First-principles data

According to HSE06 ΔSCF on HSE06+D3(BJ) geometries, a W atom (bonded to 5 Se at 2.49 to 2.54 Å and 1 W at 3.09 Å; 2.5 Å from the defect's centre; 3.1 Å into the monolayer WSe2 from the interface) at a Se vacancy (charge -1; spin moment 1 μB; 1.6 Å into the monolayer WSe2 from the interface) in a stack of a-HfO₂ on monolayer WSe₂ (remark: atoms' shifts narrowly missed their lab check; one small model of the interface; the mean of any spin-split line) has a core-level W 4f binding-energy shift (relative to the mean line inside the monolayer WSe2 without the defect) of -0.64 eV. At the HSE06 ΔSCF on r2SCAN geometries level, the (Cl(S) + N(S)) complex in 2H-tungsten(IV) sulfide in P6₃/mmc, No. 194 (2H polytype, at the measured lattice, charge 0, atom: W with 1 N at 2.01 Å, 4 S at 2.39 to 2.40 Å and 1 Cl at 2.52 Å, 2.0 Å from the defect) (remark: such values missed their lab check, which had only other elements) shows a W 4f BE shift vs. pristine crystal of 0.31 eV. At the r2SCAN ΔSCF level, the (Cl(Se) + N(Se)) complex in 2H-tungsten(IV) selenide (2H polytype, at the measured lattice, charge 0, atom: W with 1 N at 2.00 Å, 4 Se at 2.52 to 2.54 Å and 1 Cl at 2.54 Å, 2.0 Å from the defect) (remark: such values missed their lab check, which had only other elements) shows a W 4f BE shift vs. pristine crystal of 0.38 eV, a W 4f BE shift due to initial-state effects, relative to the perfect lattice of 0.36 eV and a final-state contribution to the W 4f core-level shift relative to the perfect crystal of 0.02 eV. According to PBEsol ΔSCF on r2SCAN geometries, a W atom (bonded to 2 O at 2.18 to 2.35 Å and 7 W at 2.59 to 3.15 Å; 2.7 Å from the defect's centre; in the electrode's outer plane) at a W vacancy (in the electrode's outer plane) in a stack of W(110)/m-HfO₂(010)/W(110) (+5.6 O/nm²) (remark: atoms' shifts narrowly missed their lab check; one small model of the interface) has a W 4f chemical shift relative to the same atom in the absence of the defect of 0.36 eV, an initial-state part of the defect-induced W 4f BE shift (same atom, with vs. without the defect) of 0.46 eV and a contribution of final-state screening to the tungsten 4f XPS shift compared with the same atom without the defect of -0.10 eV. At the r2SCAN ΔSCF level, the (N(O) + W(In)) complex in bixbyite indium sesquioxide (charge +2, on the In site with 6 O at 2.13 to 2.23 Å, atom: W with 1 N at 1.80 Å and 5 O at 1.91 to 2.30 Å, part of the defect) (remark: such values missed their lab check, which had only other elements) shows a ΔEB(W 4f) relative to W_In (q = +3) of -1.20 eV, an initial-state component of the W 4f XPS chemical shift, referenced to tungsten substituting for indium in the +3 charge state of -1.23 eV and a final-state component of the W 4f CLS (vs. W_In with q = +3) of 0.03 eV. According to r2SCAN ΔSCF, a W atom (bonded to 1 O at 1.85 Å and 7 W at 2.62 to 3.23 Å; 3.1 Å from the defect's centre; in the electrode's outer plane that the polarization points away from) at F on O's site (1.9 Å into the orthorhombic Hf0.5Zr0.5O2 from the electrode's outer plane that the polarization points away from) in a stack of W(001)/o-Hf₀.₅Zr₀.₅O₂/W(001) heterostructure with excess O at an areal density of 6.0 nm⁻² (remark: atoms' shifts narrowly missed their lab check; one small model of the interface; the stack has a lower, rebuilt form) has a W 4f chemical shift relative to the same atom in the absence of the defect of -0.24 eV. At the PBEsol ΔSCF on r2SCAN geometries level, the point defect W(Ga) in gallium mononitride (GaN) (charge +3, atom: W with 4 N at 1.88 Å, part of the defect) (remark: such values missed their lab check, which had only other elements; the reference defect: metastable, as the same atoms form a lower defect) shows a W 4f core-level binding energy shift relative to interstitial W in charge state 0 of 4.99 eV.